Calculated properties

crystal  space group  case  functional  remark  result
full-Heusler YPd2Bi  -  (210) surface plane  DFT (r2SCAN)  -  surface energy per unit area 1.02 J/m2
Nb5NiSn3  P6_3/mcm  -  DFT (r2SCAN)  -  E_form -0.20 eV per atom
rock-salt lanthanum monoxide  Fm-3m  (311) surface plane  r2SCAN+rVV10  -  surface energy per unit area 1.28 J/m2
Ac2BiI2  R-3m  -  r2SCAN+rVV10  -  mean atomic volume 43.6 A^3/atom
Pd on H on 2-plane Si on GaAs(110)  -  -  Ours   (r2SCAN)  -  n-type Schottky barrier height 1.11 eV
rubidium tin bromide  Cmc2_1  -  r2SCAN+rVV10  -  net magnetization 0.00 μ_B/atom
silver(I) molybdate  Fd-3m  neutral missing oxygen atom (v_O)  DFT (r2SCAN)  -  ΔM_tot per vacancy 0.00 μB
CaCu2  Imma  -  DFT-PBE  -  E_form -0.13 eV per atom
WTc2As  Fm-3m  -  r2SCAN+rVV10  -  density ρ 12.97 g/cm^3; cohesive energy 6.06 eV per atom; DOS at EF 0.486 per eV per atom
Lu2Ni2In  Cmmm  (010) surface, no spin  r2SCAN+rVV10  -  surface energy per unit area 1.53 J/m2
CuAl3P2Se2  P-4m2  -  hybrid DFT (HSE06)  -  theoretical band gap Eg 1.89 eV
Si with 1×10¹⁷ cm⁻³ Ga at +0.3% strain  -  -  VASP (PBEsol)  -  Eb 43.2 meV; root-mean-square radius √⟨r²⟩ 2.55 nm; freeze-out temperature 161 K
Ge grown at 650 °C and doped with Ga to 10^20.02 cm⁻³  -  -  HSE (25% exact exchange in Si, 33% in Ge)  -  acceptor depth 0.00983 eV
SmPd2Au3  Imm2  -  DFT (r2SCAN)  4f moments left out  net magnetization 0.00 μ_B/atom
Ta6AsSe3  P2_1/m  -  DFT (r2SCAN)  -  net magnetization 0.00 μ_B/atom
LISe  R-3m  face: (1 0 4), atoms: as cut  a search for surface states (r2SCAN+rVV10)  -  theoretical energy range of the band gap covered by surface states 0.25 eV; theoretical intrusion of filled surface bands into the bulk gap 0.01 eV; theoretical extent of unoccupied surface states into the band gap 0.24 eV